DFT results

Task: estimate the HSE06 (on a learned potential's structures, which DFT didn't relax again where its forces were small, with any size correction from that potential's own relaxations, and in HSE06's lattice) result for ilmenite-type ZnGeO3 in R-3.
Answer: HSE06 3D percolation barrier for interstitial H migration 0.844 eV

Task: estimate the DFT-r2SCAN result for Pd20Te7 in R-3.
Answer: ρ 10.80 g/cm³, ΔE vs. competing phases 0 meV per atom, energy of cohesion 3.91 eV atom⁻¹ and total DOS at the Fermi energy 0.47 per eV per atom

Q: What does r2SCAN+rVV10 give for 1T-TaSe2?
A: The E_exf is 23.52 meV/Å².

Experiment gives Cs2UO4 (I4/mmm) a formation enthalpy of -1928 kJ/mol (298.15 K).
Task: estimate the DFT-r2SCAN result for Cs2UO4 in I4/mmm.
Answer: formation energy from the elements -2.8 eV atom⁻¹

Q: What does DFT-r2SCAN give for the (30-31) surface of Co3GaSn2 in P6/mmm?
A: The work function φ is 4.5 eV.

Task: estimate the DFT-r2SCAN result for the (10-10) facet of ZnSc4N3 in P6_3/mmc.
Answer: work function φ 2.9 eV

Task: estimate the DFT-HSE06 result for Cu9In11Se20 in I-4.
Answer: calculated E_gap with SO coupling 0.35 eV

Task: estimate the DFT-r2SCAN result for the (011) surface of La11Ga20SbO48 in F222.
Answer: surface energy per unit area 1.2 J m⁻²

Q: What does DFT-r2SCAN give for a neutral O vacancy in Sr2RuNbO6 in P2_1/c (in the oxygen-rich limit)?
A: The ΔEf is 4.8 eV.

Task: estimate the r2SCAN+U result for Zn16W7MoO32 in C2.
Answer: formation energy from the elements -1.7 eV atom⁻¹

Task: estimate the DFT-r2SCAN result for Sc6NiTe2 in P-62m (remark: the magnetic order is undecided).
Answer: maximum on-site magnetic moment 0.06 Bohr magnetons, spontaneous magnetization 0.04 T, absolute value of the spin polarization at EF 19 % and energy advantage of parallel spin alignment over the best alternative arrangement 1 meV per magnetic atom

Q: What does DFT-HSE06 give for Rb2Sn(SeO4)2 in R-3m?
A: The calculated minimum direct band gap is 4.84 eV and the calculated E_gap with SO coupling is 4.38 eV.

Task: estimate the the study of a defect (r2SCAN, against HSE06's band edges, with one trapped carrier's self-interaction removed) result for an interstitial Mg atom in alumotantite (AlTaO4).
Answer: defect formation energy E_f (EF at midgap, most favorable chemical potentials) -0.59 eV and energy to form the interstitial from its elemental reservoir at a mid-gap Fermi level -2.47 eV

Q: What does DFT-r2SCAN give for α-V2O5 in Pmmn?
A: The shear modulus is 35 GPa and the modulus of elasticity is 88 GPa.

Q: What does DFT-r2SCAN give for the (131) facet of RuGa2 in Fddd?
A: The surface energy per unit area is 1.7 J m⁻².

Q: What does DFT-r2SCAN give for BaSr4O5 in C2/m?
A: The r2SCAN high-frequency relative permittivity is 3.61.

Task: estimate the the study of doping limits (r2SCAN+rVV10, against HSE06's band edges) result for KPbP in P63mc.
Answer: n-type pinning energy below the CBM -0.43 eV, p-type dopability limit above the valence band edge -0.47 eV and larger of the n-type and p-type doping limits -0.43 eV

Task: estimate the DFT-r2SCAN result for a neutral Cu vacancy in Rb2Cu2ThSe4 in C2/m.
Answer: ΔM_tot per vacancy 0.00 Bohr magnetons

Task: estimate the r2SCAN+rVV10 result for a neutral Ca vacancy in TlCaBr3 in Cmcm.
Answer: ΔM_tot per vacancy 0.00 Bohr magnetons

Task: estimate the DFT-HSE06 result for Ca2GaGeN in P2_1/m.
Answer: calculated minimum direct band gap 1.29 eV and calculated E_gap with SO coupling 0.41 eV

Q: What does DFT-HSE06 give for Mg4TeSe3 in P-43m?
A: The net magnetization is 0.0 μ_B/atom.

Q: What does DFT-PBEsol give for HfZr3N4 in R-3m?
A: The net magnetization is 0.0 μ_B/atom.

Q: What does r2SCAN+rVV10 give for Nb3Zn3N in Fd-3m?
A: The average volume per atom is 14 Å³/atom.

Task: estimate the DFT-r2SCAN result for ZrSi2O6 in C2/c.
Answer: K0 100 GPa